First-principles data

Ag1 Cl6 Ni1 Rh1 in P3̄1m, No. 162, same cell size and shape as KNiRhCl₆
functional: vdW-DF-cx
net moment: 0.22 μB per atom